Calculations on C2H10Cr2N2O7 (space group C2/c) with HSE yield a calculated lowest direct bandgap of 4.28 eV and a calculated Eg (with SOC) of 4.23 eV.
Calculations on SrYSe2F (space group P4/nmm, no. 129) with r²SCAN yield a calculated lowest direct bandgap of 0.40 eV.
With HSE, we obtain for FeSCl7 (space group P21/c) a calculated lowest direct bandgap of 3.64 eV.
Calculations on BaNiSe2 (space group P4/nmm) with HSE yield a calculated lowest direct bandgap of 0.36 eV.
Calculations on C9H9NO3S (space group P-1, no. 2) with HSE yield a calculated lowest direct bandgap of 3.45 eV and a calculated Eg (with SOC) of 3.43 eV.
With HSE, we obtain for BaSrMnSe3 (space group Pnma, no. 62) a calculated lowest direct bandgap of 2.66 eV.
With HSE, we obtain for U3O6S2 (space group Amm2, no. 38) a calculated lowest direct bandgap of 1.48 eV.
With HSE, we obtain for RbNaRuO3 (space group C2/c, no. 15) a calculated lowest direct bandgap of 2.36 eV and a calculated Eg (with SOC) of 2.24 eV.
Calculations on Ba2La3Ti3NbO15 (space group P3c1, no. 158) with r²SCAN yield a calculated lowest direct bandgap of 3.27 eV.
Calculations on BeVF5 (space group C2/c, no. 15) with HSE yield a calculated lowest direct bandgap of 3.52 eV.
With HSE, we obtain for K2InBiO (space group P21/m, no. 11) a calculated lowest direct bandgap of 0.77 eV, a calculated Eg (with SOC) of 0.46 eV and a calculated SOC-corrected minimum direct gap of 0.46 eV.
Calculations on Cs2NaAu3(CN)6 (space group P63/mmc, no. 194) with HSE yield a calculated lowest direct bandgap of 3.09 eV, a calculated Eg (with SOC) of 2.84 eV and a calculated SOC-corrected minimum direct gap of 2.84 eV.
Calculations on Tl2PdI2Cl2 (space group Pmm2, no. 25) with HSE yield a calculated lowest direct bandgap of 1.89 eV, a calculated Eg (with SOC) of 1.42 eV and a calculated SOC-corrected minimum direct gap of 1.66 eV.
With r2SCAN+rVV10, we obtain for K2LaPuSe4 (space group P2/m, no. 10) a calculated lowest direct bandgap of 0.87 eV and a calculated Eg (with SOC) of 0.62 eV.
Calculations on AcCoIrO6 (space group P312, no. 149) with HSE yield a calculated lowest direct bandgap of 1.89 eV.
Calculations on KNF6 (space group R-3m, no. 166) with HSE yield a calculated lowest direct bandgap of 4.43 eV and a calculated Eg (with SOC) of 4.32 eV.